## bare α-quartz SiO<sub>2</sub>(0001) closed by siloxane bridges, etch step (*O)2SiF2 + HF(g) + HF(g) → (*O)SiF3 + *OH + HF(g) (HF breaking the Si-O back bond, with a second HF as the proton's relay; once the site has reacted with 2 HF), 1.44 nm² supercell
transition-state theory on rev-vdW-DF2//r²SCAN+rVV10 results
remark: r2SCAN+rVV10 missed its lab check on barriers
log base 10 of the per-second reaction rate constant of the adsorbed species at 25 °C: 0.6
log base 10 of the per-second reaction rate constant of the adsorbed species at 250 °C: 5.2
log base 10 of the per-second reaction rate constant of the adsorbed species at 600 °C: 7.5

## regular Ge-Ge bond with 2 added H atoms near the GeO<sub>2</sub>/Ge(001) interface, model 2, 0.0 angstroms inside the germanium from interface 1
DFT-r2SCAN results
remark: one site in one model; the defect moves or rebonds away from this site; not checked against measurements
defect passivation energy with chemical potentials set by H<sub>2</sub> molecules (Fermi energy at Ge midgap, negative if exothermic): -0.19 eV

## SiHCl<sub>3</sub> over fluorinated rutile TiO<sub>2</sub>(110) bearing F at 5.2 nm⁻² in terminal and 5.2 nm⁻² in bridging sites, intact molecule, surface coverage 0.87 nm^-2
rev-vdW-DF2//r²SCAN+rVV10 results
remark: not checked against measurements; depends on the slab's thickness; the surface is metastable, as it has a lower form; at best metastable, as a reacted form is lower in r2SCAN+rVV10
E<sub>ads</sub> (negative for stable adsorption): -0.29 eV

## diamond cubic elemental silicon (Fd-3m, no. 227), pair made of a substitutional Pt atom and a substitutional Sn atom (Pt<sub>Si</sub>–Sn<sub>Si</sub>), charge +1, spin 1/2, about Cs symmetry, nucleus: Si with 1 Pt at 2.34 Å and 3 Si at 2.34 to 2.39 Å, 4.04 Å from the atom with the most spin, mean of 2 alike
DFT-HSE06 results
remark: the isotropic part lacks core polarization
²⁹Si principal hyperfine coupling constant (smallest in magnitude): -5.77 MHz
intermediate-magnitude principal value of the ²⁹Si hyperfine tensor: -7.62 MHz
largest-magnitude principal value of the ²⁹Si hyperfine tensor: -28.6 MHz

## reaction CH3OH* → CH3* + OH* on Ru(0001) precovered with 5.9 CH3 per nm², 1.02 nm² surface supercell
r²SCAN+rVV10//rev-vdW-DF2 results
remark: not checked against measurements
ΔE of reaction with adsorbates at infinite separation: -0.71 eV

## the reactant complex of the gas-phase reaction Mo(cyclo[CH2CHCHCHCHCHCH])(CO)2 + Si(OH)(NH2)3 → MoH(cyclo[CH2CHCHCHCHCHCH])(OSi(NH2)3)(CO)2, singlet; second reactant: a molecular model of a silanol on nitride; surface modeled: silicon nitride
PW6B95-D3(BJ)//ωB97X-D3(BJ) results
remark: not checked against measurements
ΔH(298 K) relative to separated reactants: -130.2 kJ mol⁻¹

## polar orthorhombic (Pca21) Hf<sub>0.5</sub>Zr<sub>0.5</sub>O<sub>2</sub> with Lu on 6.25% of the cation sites and compensating vacancies on 1.56% of the O sites, (111)-oriented film at 0% epitaxial strain, biaxial, one Hf<sub>15</sub>Zr<sub>15</sub>Lu<sub>2</sub>O<sub>63</sub> special quasirandom structure, uniform switching in which polar layers become spacers and vice versa
DFT-r2SCAN results
remark: not checked against measurements
switching barrier E<sub>b</sub>: 49.5 meV per formula unit
ΔE(reversed − initial), same dopant site occupancy: 13.4 meV per formula unit
switched charge density along c divided by two (P<sub>s</sub>): 47.5 μC cm⁻²

## HF(a) → F(a) + H(a) dissociation step on the Ir(100) facet
optB88-vdW//rev-vdW-DF2 results
remark: not checked against measurements
ΔE of reaction with adsorbates at infinite separation: -0.47 eV

## amorphous In-Ga-Zn-O (In:Ga:Zn = 3:1:1), In atom (bonded to 5 O; 3.52 Å from the defect) at an O vacancy (charge 0; the missing O was bonded to 2 In and 1 Ga; nearest metals In at 1.6 Å, Ga at 1.7 Å, In at 2.2 Å, In at 3.1 Å and Zn at 3.5 Å)
DFT-r2SCAN results
remark: not checked against measurements; a learned potential made the glass; with the core hole its sign may differ
ΔE<sub>B</sub>(In 1s, initial state) with respect to the pristine-film In average: 0.02 eV
defect-induced initial-state shift in the In 1s binding energy of the same atom: 0.15 eV

## Sn at the Σ3 (111)[1-10] STGB in bcc W, sitting substitutionally on W positions, solute excess counted as 5.75 solute atoms per nm²
PBEsol + Landauer transport results
remark: the same calculation in r2SCAN missed its lab check on pure metals' clean boundaries; may not be converged
segregation-induced change in GB specific resistance: 0.44 fΩ m²
resistance-area product: 1.85 fΩ m²
average reflection probability R: 63.3 %
Landauer conductance per unit cross-sectional area: 0.3413 ×10¹⁵ S/m²

## OH/H-terminated Ge(100)-(2×1) (one of each per dimer, all OH on one side of the row), etch step (*Ge)2(*GeH)Ge(OH) + HCl(g) → (*Ge)2(*GeH)GeCl + H2O(g) (HCl replacing OH), Ge site (starting bonds O 1.80, Ge 2.44, Ge 2.45, Ge 2.52 Å) whose 1.80 Å bond is broken, cell area 1.28 nm²
transition-state theory on rev-vdW-DF2//r²SCAN+rVV10 results
remark: r2SCAN+rVV10 missed its lab check on barriers; a higher saddle may lie on the way; a proton is already shared or passed in the adsorbed state; the saddle covers only a later part of the step
log base 10 of the per-second reaction rate constant of the adsorbed species at 25 °C: 9.9
log base 10 of the per-second reaction rate constant of the adsorbed species at 250 °C: 11.2
log base 10 of the per-second reaction rate constant of the adsorbed species at 600 °C: 12.0

## near-interface Si dangling bond with three C back-bonds at SiO<sub>2</sub>/4H-SiC(1-100), 0.2 Å into the 4H-SiC from interface 1, total charge 0, reaction: Si• + H2O → Si-OH + H
HISS results
remark: one path at one site in one model; the products have a lower arrangement; not checked against measurements
E<sub>a</sub>,rev: 0.88 eV
total-energy change from initial to final state: 0.52 eV

## gas-phase reaction MoH2Cp2 + SiF(OH)(OSiH3)2 → MoH(OSiF(OSiH3)2)Cp2 + H2, second reactant: a molecular model of a silanol beside a fluoride; surface modeled: silica
ωB97X-D3(BJ) results
internuclear separation of the reacting Mo–H bond in the first reactant: 1.67 Å
MBO of the reacting Mo–H bond in reactant 1: 0.84
Hirshfeld charge of Mo in the first reactant: 0.35 e
second reactant's reacting H–O bond length: 0.96 Å
Mayer bond order of the reacting H-O bond in the second reactant: 0.93

## hydroxylated m-HfO<sub>2</sub>(-111) surface (OH coverage: 2.3 nm⁻² terminal, 2.3 nm⁻² bridging), band of the symmetric C-F stretch of CF bonded to C and two F (mixed with the skeletal bend at C bonded to C and two O; C-C stretch of C bonded to C and two O; one mode per cell) at the reacting site after the step OH* + CF3COOH → O2CCF3* + H2O, 1.3 nm² supercell
rev-vdW-DF2 results
remark: such values missed their lab check in r2SCAN+rVV10; the product may have lower forms
ν̃_harm: 823 cm-1

## m-zirconium oxide, pair made of Cl at the O position and an interstitial H atom (Cl<sub>O</sub>–H<sub>i</sub>), charge -1, spin 1/2, on the O site with 3 Zr at a mean 2.09 Å, about C1 symmetry, nucleus: Zr with 7 O at 2.05 to 2.28 Å, 3.17 Å from the atom with the most spin
r²SCAN on HSE06 geometries results
remark: hardly checked against measurements for such a metal; much of the isotropic part may be the PAW potential's error; the isotropic part is numerically unsure by about 3 MHz; the orbital term is left out, and may be large; the isotropic part lacks core polarization; in a test radical the isotropic part was over 25% off the all-electron value
a<sub>iso</sub>(⁹¹Zr): 22.0 MHz

## non-crystalline InGaZnO<sub>4</sub>, O atom (bonded to 3 In; 2.95 Å from the defect) at interstitial H (charge -1; as H on metal; nearest metals Zn at 1.6 Å, In at 1.9 Å, Zn at 2.5 Å, Ga at 3.5 Å and Ga at 3.5 Å)
DFT-r2SCAN results
remark: not checked against measurements; a learned potential made the glass; usually not the lowest form at this charge; without the cell's charged background, about 0.2 eV higher per unit of positive charge; with the core hole its sign may differ
ΔE<sub>B</sub>(O 1s, initial state) with respect to the pristine-film O average: -0.32 eV
defect-induced initial-state shift in the O 1s binding energy of the same atom: -0.21 eV